First-principles data

Task: estimate the DFT-r2SCAN result for F on N's site with added H near the interface of Si3N4 on the polar faces of GaN (6.1 Å into the GaN from interface 1, the Ga face, (0001), of GaN against Si3N4) (remark: one site in one model; not checked against measurements).
Answer: hydrogen binding energy relative to the interstitial 4.9 Å inside GaN, with the Fermi level at the valence band maximum of GaN (positive if bound) -0.62 eV, binding energy of H (positive for bound) referenced to the H interstitial 4.9 Å deep in GaN, E_F at midgap of GaN -0.36 eV and energy gained by moving H from an interstitial site 4.9 Å into GaN to the bound site, E_F at the conduction-band edge of GaN 1.31 eV